First-principles data

Within r2SCAN meta-GGA, extra B atom at an interstitial site near the amorphous Al₂O₃/amorphous InGaZn₄O₇ interface (d = 1.2 Å from interface 1 into a-InGaZn₄O₇, bonding: 3 O (q = +3), 3 O (q = +1)) (remark: one site in one model; shallow levels aren't counted; its depth differs with its charge) is found to have a charge state stable throughout the band gap of amorphous InGaZn₄O₇ of 3 e. Within HISS, Ti on Sn's site in rutile SnO2 [P42/mnm] (net spin 1 μB at charge +1 and 0 μB at charge 0) (remark: from an extrapolated curve; such barriers missed their lab check, and real ones can be far lower) is found to have a Marcus barrier height for electron trapping at the defect with charge +1 of 0.49 eV, a classical barrier for hole capture at charge state 0 (configuration-coordinate diagram) of 0.05 eV and a Marcus barrier for hole capture in charge state 0 of 0.05 eV. The recoil ejection of H from the surface of β-Si3N4(0001) with 6.0 OH and 6.0 NH per nm² (kick along the outward normal to the H atom, which has 1 H-N bond to the surface and lies 0.69 Å below the highest atom, 1.50 nm² cell at 0 K, one trajectory after a recoil of 5.403 eV) was studied in r2SCAN molecular dynamics, where its change in potential energy ΔU at t = 38.53 fs equals 4.83 eV. Within harmonic transition-state theory on r2SCAN+rVV10//rev-vdW-DF2, the reaction CH2N(CH2)CH2* → CH2NCH2* + CH2* on Al/Cu-terminated η2-CuAl(001) (axes b < c < a) (remark: the same calculation in rev-vdW-DF2 missed its lab check on barriers; a much lower path may exist) is found to have a log10(k_1/s⁻¹), forward step, T = 200 °C of -4.8, a log10(k_1/s⁻¹), forward step, T = 300 °C of -1.6, a log10(k_1/s⁻¹), forward step, T = 400 °C of 0.6 and a log10 of the reverse rate constant in s⁻¹ at 300 °C, per site at unit coverages of -6.0. the reaction Ti(N(CH3)2)2Cl2* → Ti(N(CH3)2)2Cl* + Cl* on Al-terminated Al3Ti(110) precovered with 17.1 Al per nm² (in-plane cell area 1.4 nm²) was studied in harmonic transition-state theory on RPBE//rev-vdW-DF2 (remark: may be too fast, as any rise to the separated fragments isn't counted), where its log10 of the reactive uptake coefficient per gas-surface collision at T = 300 °C equals -12.8. a Si₂Ge≡Si• defect at a HfO₂/SiO₂ dielectric on Si₀.₇₅Ge₀.₂₅(001) pseudomorphic to Si (0.4 Å into the Si0.75Ge0.25 from interface 1, the upper (001) face of Si0.75Ge0.25 against SiO2, total charge 0, reaction: Si-H + H′2 → Si-H′ + HH′) was studied in r2SCAN meta-GGA (remark: one path at one site in one model; more than one step, with one saddle converged; the same calculation in HSE06 missed its lab check), where its energy barrier from the initial state to the transition state equals 2.74 eV and its back-reaction barrier, E_b,rev equals 2.40 eV. The complex formed by interstitial O and Hf on the Si site in alpha-quartz SiO₂ (charge +2, spin 1, about C1 symmetry, nucleus: O with 1 O at 1.22 Å, part of the defect and with the most spin) was studied in HSE06 hybrid DFT, where its integrated p spin density inside the atomic PAW sphere equals 1.002 electrons. The removal of one surface atom as Nb(g) on initially clean Nb(110) after adsorption of 9.8 F atoms per nm² (surface area of 0.92 nm² per cell) was studied in RPBE//r2SCAN+rVV10 (remark: not checked against measurements; an upper bound), where its energy of removal at the most favourable site found, using surface ligands where any are needed equals 7.54 eV.